DFT results

| Formula | Case | Theory | Remark | Result |
|---|---|---|---|---|
| Al(CH3)2Cl* → Al(CH3)Cl* + CH3* on N(CH3)2-precovered (4.3 nm⁻²) Al/Sc-terminated Al3Sc(111) | supercell area of 1.16 nm² | optB88-vdW//rev-vdW-DF2 | the same calculation in rev-vdW-DF2 missed its lab check on clean surfaces' barriers; the saddle has no imaginary mode on a rigid slab; the layer rearranges into a higher form than its reference, and a lower one may exist | transition-state energy relative to the gas-phase reactant 0.87 eV; ΔE_a,app (covered − clean), with gas-phase reference states 1.86 eV |
| CH3CH2OH* → CH2CH2OH* + H* on Mo(110) precovered with 3.6 PF3/nm² | supercell area of 1.12 nm² | optB88-vdW//rev-vdW-DF2 | the same calculation in rev-vdW-DF2 missed its lab check on clean surfaces' barriers; any barrier to entering the layer is left out | transition-state energy relative to the gas-phase reactant -0.63 eV |
| CH3CH2OH* → CH3CH2O* + H* on Rh(111) precovered with 3.0 PF3/nm² | supercell area of 1.01 nm² | rev-vdW-DF2 | this method missed its lab check on clean surfaces' barriers; any barrier to entering the layer is left out | transition-state energy relative to the gas-phase reactant -0.03 eV |
| Si3H8* → SiH3SiH2* + SiH3* step on Si-terminated tetragonal-phase MoSi2(112) at an I pre-coverage of 5.6 nm⁻² | supercell area of 1.24 nm² | optB88-vdW//rev-vdW-DF2 | the same calculation in rev-vdW-DF2 missed its lab check on clean surfaces' barriers; the barrier may be far too high, as the path may not begin at the reactant's lowest pose; the surface itself rearranges; the layer rearranges into a higher form than its reference, and a lower one may exist; the search may have missed a lower arrangement of the layer; only an estimate, as no saddle converged | transition-state energy relative to the gas-phase reactant 2.04 eV; ΔE_a,app (covered − clean), with gas-phase reference states 2.05 eV |
| the reaction Cu(P(CH3)3)(Cp)* → Cu(P(CH3)3)* + (Cp)* on Al-terminated θ-CuAl2(001) precovered with 6.0 C2H5 per nm² | 1.83 nm² cell | RPBE//rev-vdW-DF2 | the saddle has no imaginary mode on a rigid slab; the surface itself rearranges; the layer rearranges into a higher form than its reference, and a lower one may exist; the search may have missed a lower arrangement of the layer; getting through the layer probably has a higher barrier | transition-state energy relative to the gas-phase reactant 4.66 eV |
| the reaction Al(CH3)2Cl* → Al(CH3)2* + Cl* on Al-terminated Al3Ta(110) precovered with 8.6 CH3O per nm² | 1.4 nm² cell | r2SCAN+rVV10//rev-vdW-DF2 | the same calculation in rev-vdW-DF2 missed its lab check on clean surfaces' barriers; the layer has a lower arrangement that the search missed; the saddle has no imaginary mode on a rigid slab; the surface itself rearranges; the layer rearranges into a higher form than its reference, and a lower one may exist | transition-state energy relative to the gas-phase reactant 1.50 eV |
| CH3CH2OH* → CH2CH2OH* + H* on Ru(0001) precovered with 9.8 CO/nm² | supercell area of 1.02 nm² | optB88-vdW//rev-vdW-DF2 | the same calculation in rev-vdW-DF2 missed its lab check on clean surfaces' barriers; any barrier to entering the layer is left out | transition-state energy relative to the gas-phase reactant 0.07 eV |
| reaction Pt(CH2CHCH2)2* → Pt(CH2CHCH2)(CH2CHCH)* + H* on Si-terminated PtSi(011) (axes b < a < c) precovered with 3.8 CH2CHCH2 per nm² | supercell area of 1.58 nm² | optB88-vdW//rev-vdW-DF2 | the same calculation in rev-vdW-DF2 missed its lab check on clean surfaces' barriers; the layer rearranges into a higher form than its reference, and a lower one may exist; any barrier to entering the layer is left out | transition-state energy relative to the gas-phase reactant -1.04 eV |
| reaction CoCp(CO)2* → Co(CO)2* + (Cp)* on Si-terminated CoSi2(111) precovered with 6.1 Co per nm² | supercell area of 1.49 nm² | r2SCAN+rVV10//rev-vdW-DF2 | the same calculation in rev-vdW-DF2 missed its lab check on clean surfaces' barriers; may include the slab's own magnetism; DFT didn't follow the whole path | transition-state energy relative to the gas-phase reactant -2.61 eV |
| fragmentation of adsorbed SiH2Cl2 into adsorbed SiH2Cl and one chlorine adatom on the Si-terminated (111) face of C54 TiSi2 precovered with fluorine at an areal density of 15.4 atoms/nm² | supercell area of 1.36 nm² | RPBE//rev-vdW-DF2 | the layer has a lower arrangement that the search missed; the surface itself rearranges; counts from the reactant's rearranged layer; may include a further rebuilding of the surface | transition-state energy relative to the gas-phase reactant 2.95 eV |
| the reaction Si2H6* → SiH3SiH2* + H* on Co/Si-terminated CoSi(100) precovered with 3.2 Me-amd per nm² | 1.56 nm² cell, Me-amd: N,N'-dimethylacetamidinate | optB88-vdW//rev-vdW-DF2 | the same calculation in rev-vdW-DF2 missed its lab check on clean surfaces' barriers; the layer has a lower arrangement that the search missed | transition-state energy relative to the gas-phase reactant -0.68 eV |
| the reaction RuCl2(CO)3* → RuCl(CO)3* + Cl* on Ru/Si-terminated CsCl-type RuSi(110) precovered with 4.1 I per nm² | 0.97 nm² cell | RPBE//rev-vdW-DF2 | any barrier to entering the layer is left out | transition-state energy relative to the gas-phase reactant 0.69 eV |
| reaction Ir(EtCp)(cod)* → Ir(cyclo[CCH2CH2CHCHCH2CH2CH])(EtCp)* + H* on Ir(211) precovered with 5.5 H per nm² | 1.82 nm² cell, cod: 1,5-cyclooctadiene | optB88-vdW//rev-vdW-DF2 | the same calculation in rev-vdW-DF2 missed its lab check on clean surfaces' barriers; the barrier may be far too high, as the path may not begin at the reactant's lowest pose; any barrier to entering the layer is left out | transition-state energy relative to the gas-phase reactant -2.00 eV |
| WOF4(ads) → WOF3(ads) + F(ads) on WSi2(112) (tetragonal, Si termination, W precoverage 18.5 nm⁻²) | supercell area of 1.24 nm² | rev-vdW-DF2 | this method missed its lab check on clean surfaces' barriers; the layer is metastable; only an estimate, as no saddle converged | transition-state energy relative to the gas-phase reactant -5.41 eV |
| SiH3N(CH3)2(ads) → N(CH3)2(ads) + SiH3(ads) on NbSi2(10-12) (Si termination, F precoverage 16.3 nm⁻²) | supercell area of 1.53 nm² | RPBE//rev-vdW-DF2 | the layer has a lower arrangement that the search missed; a structure isn't fully relaxed; the surface itself rearranges; the layer rearranges into a higher form than its reference, and a lower one may exist; may include a further rebuilding of the surface; the barrier may be too low, as DFT didn't follow the whole path | transition-state energy relative to the gas-phase reactant 2.75 eV |
| Ta(CH3)3Cl2(ads) → Ta(CH3)2Cl2(ads) + CH3(ads) on TaSi2(10-12) (Si termination, Ta precoverage 17.7 nm⁻²) | supercell area of 1.53 nm² | RPBE//rev-vdW-DF2 | the layer has a lower arrangement that the search missed; the surface itself rearranges; the saddle is mainly another motion than the bond's breaking | transition-state energy relative to the gas-phase reactant -2.98 eV; ΔE_a,app (covered − clean), with gas-phase reference states -4.17 eV |
| reaction AlH(CH3)2* → Al(CH3)2* + H* on Al-terminated γ-TiAl(110) precovered with 17.5 F per nm² | supercell area of 1.37 nm² | optB88-vdW//rev-vdW-DF2 | the same calculation in rev-vdW-DF2 missed its lab check on clean surfaces' barriers; the layer has a lower arrangement that the search missed; the barrier may be too high, as the path starts above the reactants' lowest state; the surface itself rearranges; the layer rearranges into a higher form than its reference, and a lower one may exist; the search may have missed a lower arrangement of the layer; may include a further rebuilding of the surface; any barrier to entering the layer is left out | transition-state energy relative to the gas-phase reactant -0.28 eV |
| the reaction Si2Cl6* → 2 SiCl3* on Si-terminated Mo3Si(110) precovered with 17.7 Mo per nm² | 1.35 nm² cell | rev-vdW-DF2 | this method missed its lab check on clean surfaces' barriers; only an estimate, as no saddle converged; a reactant or product has no intact minimum | transition-state energy relative to the gas-phase reactant -1.43 eV |
| elementary step Al(C2H5)3* → Al(C2H5)2* + C2H5* on NiAl(110) (Al/Ni termination) precovered with 1.2 N,N'-diisopropylacetamidinate per nm² | 1.64 nm² cell, iPr-amd: N,N'-diisopropylacetamidinate | RPBE//rev-vdW-DF2 | an earlier saddle may be higher | transition-state energy relative to the gas-phase reactant 2.48 eV |
| the reaction SiHCl3* → SiCl3* + H* on Ni/Si-terminated NiSi(111) precovered with 1.9 (EtCp) per nm² | 1.54 nm² cell | optB88-vdW//rev-vdW-DF2 | the same calculation in rev-vdW-DF2 missed its lab check on clean surfaces' barriers; any barrier to entering the layer is left out; the saddle is mainly another motion than the bond's breaking | transition-state energy relative to the gas-phase reactant -0.33 eV |